{"formula": "rhombohedral Co3Ge3IrSn3Te6", "sg": "R-3, no. 148", "xc": "r2SCAN", "magnetization M [μB per atom]": 0.00}
{"formula": "tetragonal Pd5CuCd3 intermetallic", "sg": "I4mm, no. 107", "xc": "r2SCAN", "magnetization M [μB per atom]": 0.00}
{"formula": "monoclinic Co2K2O12S3", "sg": "P21, no. 4", "xc": "r2SCAN+U", "remark": "the magnetic order is undecided", "magnetization M [μB per atom]": 0.00}
{"formula": "PtSnSe", "sg": "Pca21", "xc": "r2SCAN", "magnetization M [μB per atom]": 0.00}
{"formula": "rhombohedral Cl6GeHf", "sg": "R-3, no. 148", "xc": "r2SCAN+rVV10", "magnetization M [μB per atom]": 0.00}
{"formula": "Ba2SrMoO6", "sg": "P21/c", "xc": "r2SCAN+U", "magnetization M [μB per atom]": 0.00}
{"formula": "trigonal tin niobium selenide (SnNb6Se8)", "sg": "P-3, no. 147", "xc": "r2SCAN", "magnetization M [μB per atom]": 0.00}
{"formula": "rhombohedral titanium tin oxide (TiSnO3)", "sg": "R3m, no. 160", "xc": "HSE06", "magnetization M [μB per atom]": 0.00}
{"formula": "RaTaNbSe4", "sg": "Pbcm", "xc": "HSE06", "magnetization M [μB per atom]": 0.00}
{"formula": "SrCaYCu2Si2S", "sg": "R3m", "xc": "r2SCAN", "magnetization M [μB per atom]": 0.00}
{"formula": "NiAs-type iron mononitride", "sg": "P63/mmc, no. 194", "xc": "r2SCAN", "magnetization M [μB per atom]": 0.00}
{"formula": "alpha-aluminum sulfide", "xc": "r2SCAN", "magnetization M [μB per atom]": 0.00}
{"formula": "tetragonal barium strontium indium iodide (BaSrIn4I8)", "sg": "I-4, no. 82", "xc": "r2SCAN+rVV10", "magnetization M [μB per atom]": 0.00}
{"formula": "orthorhombic zinc germanium arsenide", "sg": "Pmc21, no. 26", "xc": "r2SCAN+rVV10", "magnetization M [μB per atom]": 0.00}
{"formula": "monoclinic copper niobium oxide (Cu2Nb4O11)", "sg": "P21, no. 4", "xc": "r2SCAN+U", "magnetization M [μB per atom]": 0.00}
{"formula": "Ta2Os3IrZn2", "sg": "Pn-3m", "xc": "r2SCAN", "magnetization M [μB per atom]": 0.00}
{"formula": "monoclinic Sb3Sr2Te8Y", "sg": "C2/m, no. 12", "xc": "r2SCAN+rVV10", "magnetization M [μB per atom]": 0.00}
{"formula": "ScIn6S8", "sg": "Fm-3m", "xc": "r2SCAN", "magnetization M [μB per atom]": 0.00}
{"formula": "triclinic Br6H8O8Zn5", "sg": "P-1, no. 2", "xc": "r2SCAN+rVV10", "magnetization M [μB per atom]": 0.00}
{"formula": "tetragonal AlBN2", "sg": "I-42d, no. 122", "xc": "r2SCAN", "magnetization M [μB per atom]": 0.00}
{"formula": "tetragonal indium aluminum phosphide (InAl4P5)", "sg": "I-4, no. 82", "xc": "r2SCAN+rVV10", "magnetization M [μB per atom]": 0.00}
{"formula": "orthorhombic sodium gallium antimonide (NaGaSb4)", "sg": "F222, no. 22", "xc": "r2SCAN+rVV10", "magnetization M [μB per atom]": 0.00}
{"formula": "orthorhombic sodium cobalt platinum oxide (NaCoPtO4)", "sg": "Imma, no. 74", "xc": "r2SCAN", "magnetization M [μB per atom]": 0.00}
{"formula": "triclinic F2O23Si10Zn4", "sg": "P1, no. 1", "xc": "r2SCAN", "magnetization M [μB per atom]": 0.00}
{"formula": "trigonal HfNOSY", "sg": "P3m1, no. 156", "xc": "r2SCAN", "magnetization M [μB per atom]": 0.00}
{"formula": "CuAl5S8", "sg": "F-43m", "xc": "r2SCAN", "magnetization M [μB per atom]": 0.00}
{"formula": "orthorhombic niobium molybdenum carbide (NbMo2C2)", "sg": "Cmcm, no. 63", "xc": "PBEsol", "magnetization M [μB per atom]": 0.00}
{"formula": "rhombohedral TiAuGa intermetallic", "sg": "R3m, no. 160", "xc": "r2SCAN", "magnetization M [μB per atom]": 0.00}
{"formula": "rhombohedral Ca3La3In2 intermetallic", "sg": "R-3m, no. 166", "xc": "r2SCAN", "magnetization M [μB per atom]": 0.00}
{"formula": "trigonal scandium telluride (ScTe2)", "sg": "P-3m1, no. 164", "xc": "r2SCAN+D4", "magnetization M [μB per atom]": 0.00}
{"formula": "hexagonal N4SiSrW", "sg": "P63, no. 173", "xc": "r2SCAN", "magnetization M [μB per atom]": 0.00}
{"formula": "monoclinic As3GeIrOs", "sg": "Pm, no. 6", "xc": "r2SCAN+rVV10", "magnetization M [μB per atom]": 0.00}